Computed values

Al3Sc (Pm-3m, No. 221), vacancy-assisted Cu migration, occupying the Al lattice site, associated with a missing Al atom by PBEsol on r2SCAN geometries (remark: not checked against measurements) => solute–vacancy binding energy (positive = attractive) -0.09 eV
solid Al(iPr-amd)3, molecular crystal, space group R3, 1 formula unit per primitive cell, hypothetical packing copied from the In analogue, an ordered model of a disordered crystal by r2SCAN+rVV10//rev-vdW-DF2 (remark: the same calculation in rev-vdW-DF2 missed its lab check on differences between like compounds; melting and decomposition are ignored) => log10(p_vap/Pa) at 25 °C -7.5, log10(p_vap/Pa) at 125 °C -0.9, log10(p_vap/Pa) at 175 °C 1.2, log10(p_vap/Pa) at 225 °C 2.9, T_sub(P_vap = 1 Torr) 473 K
clean (10-10) surface of GaN, Cl atom (in Cl3Hf; bonded to Hf, and to Ga of the surface; one of 2 alike) of the adsorbed product of the step HfCl4 → HfCl3* + Cl*, adsorption density 1.01 nm⁻² by HSE06 ΔSCF on r2SCAN+rVV10 geometries (remark: its lab check passed, but had no case like this; the product may have lower forms) => E_B(Cl 2p3/2) (adsorbate-free surface E_vac = 0, calibrated to one experimental line) 204.28 eV
zinc-blende Si0.5Ge0.5, B in an interstitial position, alloy with ordered site occupancy, spin-only moment 0 μ_B at charge state +1, 1 μ_B at charge state 0, higher-energy metastable configuration at charge state +1 by HSE (remark: one charge is never the lowest (negative U); such energies were too low in their lab check) => vertical emission energy for radiative capture of an electron by the defect in charge state +1 0.39 eV, E_opt (vertical), electron photoionization to the conduction band from charge 0 0.73 eV, E_em for hole capture at q = 0 (vertical, if radiative) 0.36 eV, vertical photoionization energy for hole emission from charge state +1 0.70 eV
OH-terminated amorphous SiO2 (4.1 OH nm⁻²), Hf atom (bonded to 4 F, and to 2 O of the surface) of intact adsorbed HfF4, adsorption density 0.69 nm⁻² by PBEsol ΔSCF on r2SCAN+rVV10 geometries (remark: not checked against measurements; one small patch, and a learned potential made the glass; the surface is metastable, as it has a lower form; less sure for a transition metal in a compound) => Hf 4f7/2 chemical shift referenced to the hafnium atom bonded to 4 F in the free HfF4 molecule -2.02 eV
N-doped amorphous Ga-Zn-O (one N_O, Ga:Zn = 1:2), oxygen site, original nearest neighbors: Ga 1.82 Å, Zn 1.92 Å, Zn 1.99 Å by HSE (remark: a learned potential made the glass; not checked against measurements, and a related check on crystals missed; one site in one model) => incorporation energy of ½N2 into the O vacancy (initial charge 0, final charge -1, Fermi energy at the CBM, negative if exothermic) -0.18 eV, incorporation energy of ½N2 into the O vacancy (initial charge +2, final charge -1, Fermi energy at the CBM, negative if exothermic) -1.51 eV
gaseous MoCl3(NCMe)⁻, quintet, anion of: (acetonitrile)trichloromolybdenum by ωB97X-D3(BJ) => Hirshfeld spin population on the acetonitrile ligand 0.18
Al(CH3)3F* → Al(CH3)2F* + CH3* on Mo(111) by optB88-vdW//rev-vdW-DF2 (remark: this method puts whole depositions too far uphill) => reaction energy at infinite separation of the adsorbed species -1.46 eV
amorphous TiO2 surface with an OH density of 4.1 nm⁻², tetrakis(dimethylamido)hafnium adsorbed on a full inhibitor layer of butylphosphonic acid (bound by BuPO3H2 + OH* → PC4H10O3* + H2O; 3.4 per nm²), less one molecule per cell,, lateral cell area 1.46 nm², under 10 Pa of gas by transition-state theory on r2SCAN+rVV10 (remark: not checked against measurements; a better pose may have been missed; one patch of a glass that a learned potential made; the adsorbed precursor has a lower state, perhaps behind a barrier; the reference layer relaxed to a lower form; with estimated vibrations) => common logarithm of the fraction of sites occupied by the intact molecule at equilibrium at 250 °C, disregarding reactions -12.4
4H-SiC (P63mc) with Sn on 0.781% of the C sites (3.8×10²⁰ cm⁻³), periodic array of neutral dopants, site beside 4 Si (hexagonal), at the undoped r2SCAN lattice, site symmetry 3m, no spin-orbit coupling by LAK on r2SCAN geometries (remark: not checked against measurements; another form is close in energy, and other methods may prefer it) => zone-folding-corrected conduction-band group velocity relative to the undoped band's, at the Fermi level that one electron per dopant would give 0.97, spectral weight of the unfolded conduction band at the level corresponding to one electron per dopant 71 %, contribution of tin orbitals to the conduction band at the hypothetical Fermi surface for one electron per dopant 3.0 %, projection of the pristine host conduction band onto the atom the dopant replaces, at the Fermi energy assuming one electron per dopant 0.1 %
zinc-blende GaAs (F-43m), Ca on Ga's site, charge -1 by r²SCAN => off-center displacement of Ca 0.01 Å
the gas-phase reaction SiMe3(NH2) → SiMe2(NH2) + Me by a collision-limit estimate on ωB97M(2)//PBE0-D3(BJ) (remark: not checked against measurements) => upper limit of log10 k∞ (k∞ in s⁻¹) at 200 °C -24.4, upper limit of log10 k∞ (k∞ in s⁻¹) at 300 °C -17.0, upper limit of log10 k∞ (k∞ in s⁻¹) at 400 °C -11.7
gas-phase dissociative electron attachment e⁻ + InCl2(OSiMe3) → InCl(OSiMe3) + Cl⁻ by ωB97M-V//ωB97X-D3(BJ) (remark: not checked against measurements) => thermochemical threshold at 0 K 0.20 eV
free-standing α-Ga2O3(01-12) slab (corundum, R-3c) with 14 cation layers, pristine surface, indexed using lattice parameters 5.0, 5.0 and 13.4 Å by r2SCAN+rVV10 (remark: not checked against measurements) => average cation Bader charge in cation layer 7 from the surface (averaged over both surfaces) 1.98 e
B–B pair (neutral atoms, isolated), lowest state found, impact parameter b = 0, vs. E_cm by scalar-relativistic PBE0 (remark: not checked against measurements) => closest-approach distance at 1000 eV 0.1622 Å, closest-approach distance at 3000 eV 0.0777 Å
clean Ru(0001), Cl atom (bonded to 3 Ru of the surface; one of 3 alike) of reacted Si2Cl6 (split into ClSi (on Ru), 3 × Cl (on Ru) and Cl2Si (on Ru)), adsorption density 0.99 nm⁻² by RPBE ΔSCF on r2SCAN+rVV10 geometries (remark: its lab check passed, but had no case like this; other products may be lower) => Cl 2p3/2 XPS peak position on a Fermi-referenced binding-energy scale calibrated with one measured line 198.94 eV
gas-phase formation of WO(SiHCl2)Cl3 and HCl from WOCl4 and SiH2Cl2 by silylation by ωB97X-D3(BJ) => W-Si distance (new bond, first product) 2.56 Å, MBO(W–Si) for the new bond in the first product 0.83, Hirshfeld stockholder charge on the first product's tungsten atom 0.57 e, H–Cl internuclear separation for the new bond in the second-listed product 1.28 Å, second-product Mayer bond order for the newly created H–Cl bond 0.99
NMe3 adsorbed on Si(100)-(2×1), with one H on each dimer atom, coverage 0.85 per nm², intact by r2SCAN+rVV10 (remark: not checked against measurements) => ΔE_ads (negative means binding) -0.27 eV
CHCCHC* → CCHC* + CH* on Rh(111) by harmonic transition-state theory on RPBE//rev-vdW-DF2 (remark: a much lower path may exist) => log10(k_f/s⁻¹) at 200 °C -0.3, log10(k_f/s⁻¹) at 300 °C 2.0, log10(k_f/s⁻¹) at 400 °C 3.6, common logarithm of the rate constant of the back reaction in s⁻¹ per site, at 300 °C and unit coverages 2.3
gaseous NiCl2(PH3) by r2SCAN-D4//PBE0-D3(BJ) (remark: a ground state's spin is unsure) => broken-symmetry (BS) singlet energy referenced to the triplet 16.9 kJ mol⁻¹
atomic H adsorbed on Si-terminated C54-TiSi2(111) precovered with 8.8 Br per nm², 1.36 nm² cell by optB88-vdW//rev-vdW-DF2 (remark: the same calculation in rev-vdW-DF2 missed its lab check on clean surfaces; the surface itself rearranges; the layer has a lower arrangement that the search missed; the search may have missed a lower arrangement of the layer; may include a further rebuilding of the surface; the layer is metastable) => formation energy E_f with respect to gaseous H2 -0.34 eV, adsorption energy difference from the bare surface (positive if weaker) -0.09 eV
Cu2O (Pn-3m, No. 224), Cu-site Al by DD-RSH-CAM (remark: this charge state isn't settled) => nearest-neighbour distance d_NN of Al (neighbour: O), charge +1 1.74 Å, Δr(Al) from the lattice site, q = +1 0.53 Å, nearest-neighbour distance d_NN of Al (neighbour: O), charge 0 1.76 Å, Δr(Al) from the lattice site, q = 0 0.52 Å
clean InP(110) surface after uptake of 2.7 F atoms/nm², 1.47 nm² supercell by rev-vdW-DF2//r2SCAN+rVV10 (remark: a rebuilt layer, which a real surface needn't reach; r2SCAN+rVV10 missed its lab check on level shifts) => change in the vacuum level from the unmodified surface, with potentials aligned deep in the slab -0.02 eV
the gas-phase dissociative ionization e⁻ + HfCpBr → HfBr + Cp⁺ + 2 e⁻ by B2GP-PLYP-D3(BJ)//ωB97X-D3(BJ) (remark: not checked against measurements; a ground state's spin is unsure; spin-contaminated) => thermochemical threshold at 0 K 12.98 eV
amorphous InGaZnO4, Zn atom (bonded to 4 O; to 5 O without the defect; 2.31 Å from the defect) at an O vacancy (charge 0; the missing O was bonded to 1 In, 1 Ga and 2 Zn; nearest metals Ga at 1.7 Å, Zn at 1.8 Å, Zn at 2.3 Å, In at 2.4 Å and Zn at 3.2 Å) by r²SCAN (remark: not checked against measurements; a learned potential made the glass; with the core hole its sign may differ) => initial-state contribution to the Zn 1s binding energy shift from the average over Zn atoms in the defect-free film 0.35 eV, initial-state contribution to the Zn 1s binding energy shift, referenced to the same atom with no defect present 0.28 eV
gaseous Sn(OMe)3, name: trimethoxotin by r2SCAN-D4//ωB97X-D3(BJ) (remark: not checked against measurements) => IP_vert 8.15 eV, adiabatic ionisation energy 7.70 eV, vertical electron affinity (VEA) 2.09 eV, electron affinity E(optimized neutral) − E(optimized anion) 2.91 eV, anion vertical detachment energy 3.35 eV
a-Ga-Zn-O (cation ratio Ga:Zn = 5:1), Ga atom (bonded to 5 O; to 6 O without the defect; 2.12 Å from the defect) at an O vacancy (charge +2; the missing O was bonded to 3 Ga and 1 Zn; nearest metals Ga at 2.1 Å, Ga at 2.3 Å, Ga at 2.8 Å, Zn at 2.9 Å and Ga at 3.1 Å) by r²SCAN (remark: not checked against measurements; a learned potential made the glass; includes a lasting rearrangement of the glass; without the cell's charged background, about 0.2 eV higher per unit of positive charge; with the core hole its sign may differ) => initial-state contribution to the Ga 1s binding energy shift from the average over Ga atoms in the defect-free film 0.48 eV, initial-state contribution to the Ga 1s binding energy shift, referenced to the same atom with no defect present 0.69 eV
exchange reaction MoF6(g) + TiCl4(g) → MoClF5(g) + TiCl3F(g) by r2SCAN-D4//ωB97X-D3(BJ) (remark: not checked against measurements) => molar reaction enthalpy Δ_rH at T = 298 K 3.1 kJ mol⁻¹
Nb (Im-3m, No. 229), Ru in an interstitial position by optB86b-vdW on r2SCAN geometries (remark: not checked against measurements) => Ru defect formation energy (reference: elemental bulk Ru) 2.65 eV
a free-standing (100) film of 4 cation layers cut from monoclinic (P21/c) Hf0.5Zr0.5O2, Hf and Zr in alternate planes, bare by one-shot HSE06 on r2SCAN+rVV10 orbitals and geometries (remark: not checked against measurements; the k-mesh can miss a band edge) => depth of the bulk conduction band minimum below the mean vacuum level of the two faces 3.12 eV
interfacial nitrogen interstitial in coincidence-matched Al3Sc(111)/TiN(111) with the TiN slab terminated by Ti, area per solute 0.87 nm², supercell with 1:4 surface cells, rotation angle 0°, in-plane strains in TiN of -3.4% and -3.4% by r²SCAN (remark: this method missed its lab check; an idealized interface, with no sites tried inside the TiN; the conductor would break within itself first) => Rice-Wang strengthening energy per solute atom (positive = strengthening, negative = embrittling), solute remaining on the Al3Sc surface 0.34 eV, change in work of separation per unit area, solute on the Al3Sc fracture surface 0.06 J/m^2
interstitial Mg in amorphous LaAlO3, charge q = +2, E_F − E_VBM = E_g/2, mean of the per-cell minimum-energy sites by HSE06 on r2SCAN geometries (remark: not checked against measurements; a learned potential made the glass) => solution energy (atomic Mg reference) -4.47 eV